When Be2PbS3 (space group P-3m1) is calculated with HSE, the density of states within about 0.2 eV of the Fermi level is 0.041 states/eV per atom.
We ran DFT-LDA on YRu2GeP (space group I4mm) and found that its density of states within about 0.2 eV of the Fermi level is 0.349 states/eV per atom.
We ran r²SCAN on bcc elemental chromium ((001) biaxial strain, ε = -1%) and found that its density of states within about 0.2 eV of the Fermi level is 0.615 states/eV per atom, its mean Fermi velocity is 5.723 10⁵ m/s, its energy relative to the unstrained cell is 4.189 meV/atom and its mean in-plane stress, positive in tension is -6.233 GPa.
We ran GGA-PBEsol on yttrium diselenide (space group P4/nmm) and found that its density of states within about 0.2 eV of the Fermi level is 0.160 states/eV per atom.
When Hf2VS2Se4 (space group P-3m1) (+1.6% [0001] uniaxial strain) is calculated with r²SCAN+rVV10, the density of states within about 0.2 eV of the Fermi level is 0.232 states/eV per atom, the spin polarisation near the Fermi level is 77.93 %, the largest spin moment on one atom is 1.412 μB, the energy relative to the unstrained cell is 0.519 meV/atom and the uniaxial stress, positive in tension is 0.477 GPa.
We ran r²SCAN on Zr6AgZn (space group Pm-3) and found that its density of states within about 0.2 eV of the Fermi level is 1.114 states/eV per atom.
We ran r²SCAN+SOC on Pt2In (space group I4/mmm) (15 GPa) and found that its density of states within about 0.2 eV of the Fermi level is 0.374 states/eV per atom, its mean Fermi velocity is 7.620 10⁵ m/s and its enthalpy relative to the P63/mmc structure is 49.81 meV/atom.
We ran GGA-PBEsol on Mo2Al2C (space group P6_3/mmc) and found that its density of states within about 0.2 eV of the Fermi level is 0.389 states/eV per atom.